Computed values

1. low-density a-InGaZnO4 (ρ = 5.53 g/cm³), O atom (bonded to 2 Ga and 1 Zn; 3.00 Å from the defect) at an O vacancy (charge +2; the missing O was bonded to 2 Ga and 3 Zn; nearest metals Zn at 2.1 Å, Ga at 2.2 Å, Zn at 2.4 Å, Zn at 2.4 Å and Ga at 2.8 Å): LAK on r2SCAN geometries (remark: such values missed their lab check; a learned potential made the glass; includes a lasting rearrangement of the glass) ¹⁷O NMR quadrupolar coupling parameter C_Q 4.30 MHz